DFT results

According to GLLB-SC, galena (PbS) [Fm-3m] (+1.6% uniaxial strain along [001]) has an average electron effective mass of 0.20 m_e. As measured, unstrained PbS (Fm-3m) has an electron mass of 0.1 m_e.
At the PBE+D3(BJ) level, hexagonal ordered W0.5Mo0.5Se2 [#187] (ε_biax = +1.5% in the (0001) plane) shows an average electron effective mass of 0.54 m_e.
According to PBE, ScInGa2O6 [P-3m1] (+1.5% shear strain between [0001] and [1-100]) has an average electron effective mass of 0.29 m_e.
At the rev-vdW-DF2 level, cubic GaN (ε_biax = +2% in the (110) plane) shows an average electron effective mass of 0.12 m_e. In the lab, unstrained GaN (zincblende, F-43m) shows an electron mass of 0.15 m_e (band edge).
According to PBEsol, trigonal TiSiC2 [#156] has an average electron effective mass of 0.87 m_e.
According to r2SCAN, TiGe3O8 [Immm] (remark: doubtful) has an average electron effective mass of 1.21 m_e.
At the LDA level, monoclinic copper phosphide (CuP2) [#14] shows an average electron effective mass of 0.65 m_e.
According to GLLB-SC, Zn3S2Se [P3m1] (+1.2% biaxial strain in the (11-20) plane) has an average electron effective mass of 0.16 m_e.